Computed values

Calculations on CdMgSb<sub>4</sub>Si<sub>2</sub> (I-4) with AM05 yield a formation energy per atom of 0.04 eV atom⁻¹.